Task: estimate the HSE06 hybrid DFT result for BeCN2 in I-4m2.
Answer: electron effective mass 0.69 m_0

Task: estimate the r2SCAN meta-GGA result for Mn substituting for Ti (MnTi) in TiRu3RhAl3 in P4mm (1-in-4 replacement) (remark: doubtful).
Answer: D(E) averaged from about 0.4 eV below to about 0.4 eV above EF 0.565 states/eV per atom, total spin moment per cell 3.409 Bohr magnetons and largest single-site spin moment (m_max) 3.707 Bohr magnetons

Q: What does DFT (PBEsol) give for the (100) facet of CaPdAlSi2 in I-4m2 (4.1-Å-thick slab)?
A: The surface energy is 1.3 J/m².

Q: What does HISS give for As substituting for Si in Lu5Si3 in P63/mcm (16.7% As)?
A: The D(E) averaged from about 0.4 eV below to about 0.4 eV above EF is 0.387 states/eV per atom.

Task: estimate the SG4 result for the (10-10) facet of TaRu5 in P-62m (16.4-Å-thick slab) (remark: doubtful: it includes the strain energy of another functional's geometry).
Answer: surface energy 3.4 J/m²

Task: estimate the HISS result for the (100) facet of Ba4SbTe2Br in I4/mmm (13.8-Å-thick slab) (remark: doubtful: it includes the strain energy of another functional's geometry).
Answer: surface energy 0.3 J/m²

Q: What does r²SCAN+rVV10 give for PtPd in P-6m2?
A: The D(E) averaged from about 0.4 eV below to about 0.4 eV above EF is 1.660 states/eV per atom.

Q: What does mBEEF give for a free-standing 2D crystal of strontium diiodide in R-3m (3-layer)?
A: The electron effective mass is 0.62 m_0.